Computed values

monoclinic La4NSn2 [P2_1/m] was studied in DFT-r2SCAN, where its worst-axis resistivity scaling figure of merit ρ0 × λ equals 241 ×10⁻¹⁶ Ω m² and its spin polarization of the current equals -4 %.
tetragonal GaHf4P [I422] was studied in DFT-r2SCAN, where its worst-axis resistivity scaling figure of merit ρ0 × λ equals 29.5 ×10⁻¹⁶ Ω m².
Within DFT-r2SCAN, tetragonal AgAu2Y3 [P4/mmm] is found to have a worst-axis resistivity scaling figure of merit ρ0 × λ of 14.2 ×10⁻¹⁶ Ω m².
Within DFT-r2SCAN, monoclinic Ba3Ga4Sn7 [C2/m] is found to have a worst-axis resistivity scaling figure of merit ρ0 × λ of 71.9 ×10⁻¹⁶ Ω m².
tetragonal IrNiPdRh [P4mm] was studied in DFT-r2SCAN, where its worst-axis resistivity scaling figure of merit ρ0 × λ equals 13.4 ×10⁻¹⁶ Ω m².
MgRuSn [I4mm] was studied in DFT-r2SCAN, where its worst-axis resistivity scaling figure of merit ρ0 × λ equals 177 ×10⁻¹⁶ Ω m².
Within DFT-r2SCAN, monoclinic Au2Cu5Zn4 [C2/m] is found to have a worst-axis resistivity scaling figure of merit ρ0 × λ of 10.1 ×10⁻¹⁶ Ω m².
Within DFT-r2SCAN, tetragonal CrNb2Rh9 [P4/mmm] is found to have a worst-axis resistivity scaling figure of merit ρ0 × λ of 22.3 ×10⁻¹⁶ Ω m².
rhombohedral AuBi6Pd3Sb2 [R-3] was studied in r2SCAN+rVV10, where its worst-axis resistivity scaling figure of merit ρ0 × λ equals 23.0 ×10⁻¹⁶ Ω m².
Within DFT-r2SCAN, hexagonal Rh3W [P6_3/mmc] is found to have a worst-axis resistivity scaling figure of merit ρ0 × λ of 11.6 ×10⁻¹⁶ Ω m².
orthorhombic Fe10V2Y [Immm] was studied in DFT-r2SCAN, where its worst-axis resistivity scaling figure of merit ρ0 × λ equals 25.6 ×10⁻¹⁶ Ω m² and its spin polarization of the current equals 52 %.
MoSi2-type Au2Al [I4/mmm] was studied in DFT-r2SCAN, where its worst-axis resistivity scaling figure of merit ρ0 × λ equals 14.1 ×10⁻¹⁶ Ω m².
triclinic Au8Sb6Sn [P-1] was studied in DFT-r2SCAN, where its worst-axis resistivity scaling figure of merit ρ0 × λ equals 33.0 ×10⁻¹⁶ Ω m².
monoclinic Ca3Sb4Zn2 [C2/m] was studied in r2SCAN+rVV10, where its worst-axis resistivity scaling figure of merit ρ0 × λ equals 251 ×10⁻¹⁶ Ω m².
Within DFT-r2SCAN, orthorhombic Al4PdSr [Pmma] is found to have a worst-axis resistivity scaling figure of merit ρ0 × λ of 35.1 ×10⁻¹⁶ Ω m².
Within DFT-r2SCAN, Nb2V3Cr [R-3m] is found to have a worst-axis resistivity scaling figure of merit ρ0 × λ of 21.8 ×10⁻¹⁶ Ω m².